DFT results

HSE06 hybrid DFT predicts that substrate-free 1L 2H-WSe2 with one Fe adatom (remark: such sites, shapes and spins missed their lab check) has a Fe atom height h relative to the outer atomic plane of the sheet at charge 0 of 1.63 Å, a Bader partial charge on the Fe atom, cell charge 0 of 0.38 e, a total spin moment, charge state -1 of 3 μB, a shortest Fe–Se bond length, charge state -1 of 2.51 Å, a Fe atom height h relative to the outer atomic plane of the sheet at charge -1 of 1.63 Å and a Bader partial charge on the Fe atom, cell charge -1 of 0.27 e.